Computed values

Within ωB97M-V//r2SCAN+rVV10, adsorbed B2H6 on clean GaN(10-10) (coverage 1.01 per nm², reacted: 1 of its B on 1 N, 1 of its H on 1 Ga, rearranged, and in the adsorbate 1 B-H bond opened) (remark: not checked against measurements; other products may be lower) is found to have an E_ads for reactive adsorption from the gas phase (negative if exothermic) of -2.16 eV.
Within r2SCAN+rVV10, NF3 over fluorinated c-Y2O3(111) (bixbyite, 3.1 F_br per nm²) (coverage 0.52 per nm², reacted: split into NO (with O from the surface, on O and Y) and 3 × F (on Y), 3 F-N bonds opened) (remark: not checked against measurements; other products may be lower) is found to have an E_ads for reactive adsorption from the gas phase (negative if exothermic) of -7.04 eV.
adsorbed HBr on clean RuO2(110) (coverage 0.85 per nm², reacted: split into Br (on Ru) and H (on O), 1 Br-H bond opened) was studied in rev-vdW-DF2 (remark: the same calculation in r2SCAN+rVV10 missed its lab check), where its E_ads for reactive adsorption from the gas phase (negative if exothermic) equals -2.25 eV.
SiHMe3 adsorbed on bare Cu2O(111) (coverage 0.81 per nm², reacted: split into SiC3H9 (on O) and OH (with O from the surface, unbound), 1 Si-H bond opened) was studied in r2SCAN+rVV10 (remark: not checked against measurements; other products may be lower), where its E_ads for reactive adsorption from the gas phase (negative if exothermic) equals -2.35 eV.
Within r2SCAN+rVV10, Mg(C5H5)2/Pd(111) (clean surface) (coverage 0.95 per nm², reacted: split into MgC5H5 (on Pd) and C5H5 (on Pd), 5 Mg-C bonds opened) (remark: this method missed its lab check) is found to have an E_ads for reactive adsorption from the gas phase (negative if exothermic) of -3.60 eV.
Zr(NEtMe)4 adsorbed on hydroxylated β-Ga2O3(010), with 5.8 terminal OH and 5.8 bridging OH per nm² (coverage 0.49 per nm², reacted: ZrC12H34N4 (with H2 from the surface, on O)) was studied in ωB97M-V//r2SCAN+rVV10 (remark: not checked against measurements; other products may be lower), where its E_ads for reactive adsorption from the gas phase (negative if exothermic) equals -3.03 eV.
Within HSE06-D3//r2SCAN+rVV10, SiH3(NMe2) adsorbed on hydroxylated monoclinic ZrO2(001), with 7.5 bridging OH per nm² (coverage 0.93 per nm², reacted: SiC2H10N (with H from the surface, on O and Zr)) (remark: not checked against measurements; other products may be lower) is found to have an E_ads for reactive adsorption from the gas phase (negative if exothermic) of -1.41 eV.
Within r2SCAN+rVV10, AlEt3 adsorbed on fluorinated rutile SnO2(110), with 4.7 terminal F and 4.7 bridging F per nm² (coverage 0.78 per nm², reacted: its Al on 2 F, rearranged, and in the adsorbate 1 Al-C bond opened and 1 C-C bond formed) (remark: not checked against measurements; electrons probably enter the slab's conduction band, so it's sensitive to the cell and method; depends on the slab's thickness; counts from the monomer, though the vapour can be largely dimers) is found to have an E_ads for reactive adsorption from the gas phase (negative if exothermic) of -4.34 eV.